According to r2SCAN meta-GGA, NaHg (I4/mmm) has a lowest principal plasma energy of 5.31 eV, a flat-surface solar absorptance of 22 %, a plasmonic quality factor −ε1/ε2 at 800 nm of 5.37, a reflectance (800 nm) of 92 %, a light transmittance τv of a layer of thickness 10 nm under daylight illumination of 77 % and a reflectance contrast between polarisations at 800 nm of 5 points.
At the DFT (PBE) level, Pd3NaH (Pm-3m, #221) shows a net spin moment of 0.00 Bohr magnetons per atom.